According to GGA-PBEsol, ScGaAlN₃ (#44) has a hole eff. mass (directional harmonic avg.) of 0.490 m0.